| Formula | System | Theory | Remark | Shift of the vacuum level by the adsorbate (relative to the adsorbate-free surface) [eV] |
|---|---|---|---|---|
| clean diamond C(100)(2×1), symmetric-dimer reconstruction | reacted EtSH (split into C2H5S (on C) and H (on C)), coverage 0.99 per nm² | r2SCAN on r2SCAN+rVV10 geometries | other products may be lower | -0.60 |